First-principles data

When TaZn₂ (P6₃/mmc, no. 194) (+1% biaxial strain in the (0001) plane) is calculated with PBE, the E(ε) − E(0) is 2.446 meV atom⁻¹ and the average in-plane stress (tensile positive) is 2.820 GPa.

When AgCu2Sn (Pmm2) (-1.5% uniaxial strain along [001]) is calculated with PET-OMat-S (machine-learned potential), the E(ε) − E(0) is 0.423 meV atom⁻¹ and the uniaxial stress σ (positive in tension) is -0.543 GPa.

We ran PBE on Zr₂Nb₆C₃N₅ (P3m1, no. 156) (+3% biaxial strain in the (0001) plane) (remark: doubtful) and found that its E(ε) − E(0) is 24.18 meV atom⁻¹.

We ran PET-OMat-S (machine-learned potential) on CoNi₅O₆ (P3̄m1, no. 164) (+1.2% biaxial strain in the (0001) plane) and found that its E(ε) − E(0) is 2.506 meV atom⁻¹ and its average in-plane stress (tensile positive) is 3.584 GPa.

We ran PET-OMat-S (machine-learned potential) on WNb₃ (P4/mmm, no. 123) (+1.6% biaxial strain in the (100) plane) and found that its E(ε) − E(0) is 2.572 meV atom⁻¹ and its average in-plane stress (tensile positive) is 1.683 GPa.

When BaZnAsF (P4/nmm, no. 129) (-1.6% uniaxial strain along [100]) is calculated with r2SCAN, the E(ε) − E(0) is 1.653 meV atom⁻¹ and the uniaxial stress σ (positive in tension) is -1.565 GPa.

We ran PET-OMAD-S+D3(BJ) (machine-learned potential) on Al₄As₃Sb (R3m, no. 160) (+1.2% biaxial strain in the (10-10) plane) and found that its E(ε) − E(0) is 2.566 meV atom⁻¹ and its average in-plane stress (tensile positive) is 1.446 GPa.

We ran MACE-MPA-0 (machine-learned potential) on TaWN₂ (Imm2, no. 44) (+2.25% shear strain between [100] and [001]) and found that its E(ε) − E(0) is 2.250 meV atom⁻¹ and its tangential stress is 3.086 GPa.

We ran rigid-ion Morse (force field) on ScAlO₃ (R32, no. 155) (+1% uniaxial strain along [0001]) and found that its E(ε) − E(0) is 0.917 meV atom⁻¹ and its uniaxial stress σ (positive in tension) is 2.916 GPa.

When Ga3Al2PAs4 (R3m) (+2% uniaxial strain along [0001]) is calculated with PBE, the E(ε) − E(0) is 3.489 meV atom⁻¹ and the uniaxial stress σ (positive in tension) is 2.479 GPa.

When Mg₂CdHgTe₄ (Cm, no. 8) (+1% biaxial strain in the (010) plane) is calculated with PET-OMat-S (machine-learned potential), the E(ε) − E(0) is 1.196 meV atom⁻¹ and the average in-plane stress (tensile positive) is 0.544 GPa.

When a sheet of FeI2 (+2% biaxial strain in its plane) is calculated with MACE-MPA-0 (machine-learned potential) (remark: not the ground state), the E(ε) − E(0) is 4.531 meV atom⁻¹ and the mean in-plane 2D stress (positive = tensile) is 0.739 N/m.

When Pt₃NiSi₄ (Pmc2₁, no. 26) (+0.75% biaxial strain in the (001) plane) is calculated with PBE (remark: doubtful), the E(ε) − E(0) is 1.409 meV atom⁻¹.

When gamma′-Fe₃NiN (-0.75% uniaxial strain along [110]) is calculated with BLYP (remark: doubtful: it includes the strain energy of another functional's geometry), the E(ε) − E(0) is 3.512 meV atom⁻¹.

When LiFeN (P6₃mc, no. 186) (+0.75% uniaxial strain along [0001]) is calculated with PBEsol, the E(ε) − E(0) is 0.105 meV atom⁻¹ and the uniaxial stress σ (positive in tension) is 0.701 GPa.

We ran MACE-MPA-0 (machine-learned potential) on Cs₂LiBiBr₆ (Fm3̄m, no. 225) (-1% uniaxial strain along [111]) and found that its E(ε) − E(0) is 0.248 meV atom⁻¹ and its uniaxial stress σ (positive in tension) is -0.220 GPa.

When Cs₂HgCl₄ (P2₁, no. 4) (+1.6% biaxial strain in the (010) plane) is calculated with PBEsol, the E(ε) − E(0) is 0.794 meV atom⁻¹ and the average in-plane stress (tensile positive) is 0.276 GPa.

We ran PBEsol on In₆P₅As (C222, no. 21) (+1.2% biaxial strain in the (001) plane) and found that its E(ε) − E(0) is 1.947 meV atom⁻¹ and its average in-plane stress (tensile positive) is 0.998 GPa.

When Bi3TeSe2 (P-3m1) (-1.5% biaxial strain in the (0001) plane) is calculated with PBE+D3(BJ), the E(ε) − E(0) is 3.341 meV atom⁻¹ and the average in-plane stress (tensile positive) is -1.121 GPa.

When TiGeSi (F222, no. 22) (-3% uniaxial strain along [001], other dimensions held) is calculated with PET-OMat-S (machine-learned potential), the E(ε) − E(0) is 15.67 meV atom⁻¹ and the uniaxial stress σ (positive in tension) is -11.52 GPa.

We ran PBEsol on Sr₂HfZrN₄ (C2/m, no. 12) (+1.5% uniaxial strain along [100]) and found that its E(ε) − E(0) is 3.055 meV atom⁻¹ and its uniaxial stress σ (positive in tension) is 4.738 GPa.

We ran MACE-MPA-0 (machine-learned potential) on AlPO₄ (P2₁, no. 4) (+3% biaxial strain in the (010) plane) and found that its E(ε) − E(0) is 5.461 meV atom⁻¹ and its average in-plane stress (tensile positive) is 1.800 GPa.

When Ge₃Si (P4̄m2, no. 115) (+2% uniaxial strain along [001], other dimensions held) is calculated with rev-vdW-DF2, the E(ε) − E(0) is 3.254 meV atom⁻¹ and the uniaxial stress σ (positive in tension) is 2.245 GPa.

When YGaAl2N4 (C2/m) (-0.5% uniaxial strain along [100]) is calculated with PET-MAD-S 1.6 (machine-learned potential), the E(ε) − E(0) is 0.320 meV atom⁻¹ and the uniaxial stress σ (positive in tension) is -2.015 GPa.